Calculated properties

Task: estimate the SevenNet-l3i5 (machine-learned potential) result for Ni9AuBi2 (space group P4/mmm).
Answer: bulk elastic modulus 159 GPa